Simulation summary

r2SCAN+rVV10 gives the (112) surface of La3In4Ge [I4/mcm] a workfunction of 3.77 eV.

DFT-r2SCAN predicts that the (11$\bar{2}$0) facet of C14 Nb$_{2}$Ni$_{3}$Si has a workfunction of 4.54 eV.

DFT-PBEsol gives the (10$\bar{1}$2) facet of NiAs-type TiS a workfunction of 3.62 eV.

DFT-r2SCAN predicts that the (221) facet of Ti$_{6}$PtBi [Pm$\bar{3}$] has a workfunction of 3.49 eV.

DFT-r2SCAN gives the (01$\bar{1}$1) facet of NiCu$_{8}$ [P$\bar{3}$m1] a workfunction of 4.66 eV.

DFT-r2SCAN gives the (010) facet of Hf$_{3}$AlN [Cmcm] a workfunction of 4.76 eV.

DFT-r2SCAN gives the (010) facet of Mg$_{6}$Cu$_{2}$In [Immm] a workfunction of 3.11 eV.

DFT-r2SCAN predicts that the (111) surface of Cr3Al2B2 [Cmmm] (no spin) has a workfunction of 4.45 eV.

DFT-r2SCAN predicts that the (11$\bar{3}$) facet of Sc$_{5}$Ge$_{2}$ [C2/c] has a workfunction of 3.47 eV.

DFT-r2SCAN gives the (100) surface of Ni7Ga3 [C2/m] a workfunction of 4.52 eV.

DFT-r2SCAN predicts that the (11-20) surface of Ti3Ir3Al2 [R3m] has a workfunction of 4.47 eV.

DFT-r2SCAN predicts that the (211) facet of RhPt$_{3}$Si$_{8}$ [Pm$\bar{3}$m] has a workfunction of 4.82 eV.

r2SCAN+rVV10 gives the (112) surface of Nd2ZnSb4 [P-4m2] a workfunction of 4.39 eV.

DFT-r2SCAN gives the (001) surface of CeCoAl [C2/m] (no spin) a workfunction of 2.52 eV.

DFT-r2SCAN predicts that the (131) surface of FePd5 [Cmmm] has a workfunction of 4.97 eV.

DFT-r2SCAN gives the (310) facet of antiperovskite Ni$_{3}$ZnN (ISPIN = 1) a workfunction of 4.78 eV.

r2SCAN+rVV10 predicts that the (110) facet of Ho$_{3}$TlC [Pm$\bar{3}$m] has a workfunction of 2.46 eV.

DFT-r2SCAN predicts that the (103) surface of Zr2TcAl [P4/mmm] has a workfunction of 3.93 eV.

DFT-r2SCAN gives the (103) facet of ScMn$_{2}$B$_{2}$ [I4/mmm] a workfunction of 3.54 eV.

DFT-r2SCAN gives the (10$\bar{1}$2) facet of MAX-phase V$_{2}$GaN a workfunction of 3.82 eV.

DFT-r2SCAN gives the (10-12) surface of ZrCu2P2 [P-3m1] a workfunction of 4.39 eV.

DFT-r2SCAN gives the (110) surface of Ba2Rh2Pb [C2/c] a workfunction of 2.01 eV.

DFT-r2SCAN gives the (331) surface of CoNiGa2 [Fm-3m] a workfunction of 4.78 eV.

DFT-r2SCAN predicts that the (10$\bar{1}$0) facet of MgZn2-type HfAl$_{2}$ has a workfunction of 3.93 eV.

DFT-r2SCAN predicts that the (101) facet of MgNi$_{2}$P [Pnma] (ISPIN = 1) has a workfunction of 3.68 eV.

DFT-r2SCAN predicts that the (331) facet of L21 Co$_{2}$FeSn has a workfunction of 4.29 eV.

DFT-r2SCAN predicts that the (110) facet of ErPt$_{7}$ [Fm$\bar{3}$m] has a workfunction of 4.72 eV.

DFT-r2SCAN gives the (210) surface of HfRhGe [Pnma] a workfunction of 4.46 eV.

DFT-r2SCAN predicts that the (210) facet of TiCuGe [Pnma] has a workfunction of 4.56 eV.

r2SCAN+rVV10 predicts that the (201) facet of Sc$_{5}$Ru [C2/m] has a workfunction of 3.40 eV.

r2SCAN+rVV10 gives the (221) facet of Y$_{2}$Cu$_{2}$Ag [P4/mbm] a workfunction of 3.20 eV.

DFT-r2SCAN gives the (310) facet of Nb$_{2}$O$_{3}$ [C2/c] a workfunction of 3.80 eV.